Calculated properties

RPBE//rev-vdW-DF2 run on Ni(CO)4* → Ni(CO)3* + CO* on Si/NiSi2(111) (Si-terminated substrate, 15.6 added Si/nm²), 1.15 nm² of surface per periodic cell (remark: it binds differently on the clean surface) finished: energy of the transition state less that on the clean surface, both relative to the gas = 0.09 eV
RPBE//rev-vdW-DF2 run on step Ir(CH2CHCH2)3* + O* → Ir(CH2CHCH2)2(CH2CCH2)* + OH* on Ir(111) with a preadsorbed O coverage of 5.0 nm⁻², 1.61 nm² of surface per periodic cell (remark: the clean surface's cell may differ in width) finished: energy of the transition state less that on the clean surface, both relative to the gas = 0.33 eV
optB88-vdW//rev-vdW-DF2 run on the reaction Rh(EtCp)(chd)* → Rh(chd)* + (EtCp)* on Rh(211) precovered with 7.9 NH per nm², 1.78 nm² cell, chd: 1,3-cyclohexadiene (remark: the same calculation in rev-vdW-DF2 missed its lab check on clean surfaces' barriers; only an estimate, as no saddle converged; it binds differently on the clean surface; the clean surface's value is doubtful) finished: energy of the transition state less that on the clean surface, both relative to the gas = 3.77 eV
r²SCAN+rVV10//rev-vdW-DF2 run on dissociation of adsorbed Ni(CH2CHCH2)2 into adsorbed Ni(CH2CHCH2)(CH2CHCH) and H on N(CH3)2-precovered Ni/Si-terminated NiSi(111) (2.6 N(CH3)2/nm²), 1.16 nm² of surface per periodic cell (remark: the same calculation in rev-vdW-DF2 missed its lab check on clean surfaces' barriers; the layer rearranges into a higher form than its reference, and a lower one may exist; it binds differently on the clean surface) finished: energy of the transition state less that on the clean surface, both relative to the gas = 1.18 eV
optB88-vdW//rev-vdW-DF2 run on reaction Ru(cymene)(chd)* → Ru(chd)* + cymene* on Ru(0001) precovered with 3.8 NH per nm², 1.59 nm² cell, chd: 1,3-cyclohexadiene, cymene: p-cymene (remark: the same calculation in rev-vdW-DF2 missed its lab check on clean surfaces' barriers; the clean surface's value is doubtful; DFT didn't follow the whole path; the saddle is mainly another motion than the bond's breaking; it binds differently on the clean surface) finished: energy of the transition state less that on the clean surface, both relative to the gas = 0.69 eV
r²SCAN+rVV10//rev-vdW-DF2 run on MoBr4* + H* → MoBr3* + HBr* step on Si-terminated MoSi2(112) (tetragonal phase) at 7.3 nm⁻² H precoverage, 1.24 nm² of surface per periodic cell (remark: the same calculation in rev-vdW-DF2 missed its lab check on clean surfaces' barriers; the layer rearranges into a higher form than its reference, and a lower one may exist; only an estimate, as no saddle converged; the clean surface's value is doubtful) finished: energy of the transition state less that on the clean surface, both relative to the gas = 1.83 eV